PBEsol on HSE06 geometries run on 3C-silicon carbide [#216], Ir_{Si}, 3C polytype, charge 0, spin 1/2, about Cs symmetry, nucleus: C with 3 Si at 1.87 to 1.91 Å and 1 Ir at 1.99 Å, 1.99 Å from the atom with the most spin, mean of 2 alike (remark: probably depends on the cell's size) finished: isotropic HFCC for ¹³C = -0.59 MHz, anisotropic ¹³C HFC A_aniso (A∥ = A_iso + 2A_aniso) = 3.11 MHz, Voronoi spin population of the atom = 0.034 electrons